{"compound": "Pb2SSe", "space_group": "R-3m, No. 166", "system": "(11-20)-oriented surface, thickness t = 4.2 Å", "method": "DFT-LDA", "remark": "doubtful: it includes the strain energy of another functional's geometry", "surface energy σ [J m-2]": 0.36}
{"compound": "sodium carbide", "space_group": "I41/acd, No. 142", "system": "(110)-oriented surface, thickness t = 7.2 Å", "method": "GGA-PBE", "surface energy σ [J m-2]": 0.44}
{"compound": "CdHgS2", "space_group": "R3m, No. 160", "system": "(11-20)-oriented surface, thickness t = 8.3 Å", "method": "GGA-PBEsol", "surface energy σ [J m-2]": 0.32}
{"compound": "Ba2CuO3", "space_group": "Immm, No. 71", "system": "(001)-oriented surface, thickness t = 12.9 Å", "method": "GGA-PBEsol", "surface energy σ [J m-2]": 0.43}
{"compound": "Ni2PAs", "space_group": "P-6m2, No. 187", "system": "(11-20)-oriented surface, thickness t = 8.7 Å", "method": "GGA-PBEsol", "surface energy σ [J m-2]": 1.19}
{"compound": "Hf5Zr", "space_group": "P-6m2, No. 187", "system": "(11-20)-oriented surface, thickness t = 6.3 Å", "method": "PET-MAD-S 1.6 (machine-learned potential)", "surface energy σ [J m-2]": 2.08}
{"compound": "Si3C2Ge", "space_group": "Imm2", "system": "(100) surface, 6.2 Å film", "method": "PET-OMAD-S (machine-learned potential)", "surface energy σ [J m-2]": 1.67}
{"compound": "CdHgSTe", "space_group": "P3m1, No. 156", "system": "(11-20)-oriented surface, thickness t = 6.6 Å", "method": "GGA-PBEsol", "surface energy σ [J m-2]": 0.18}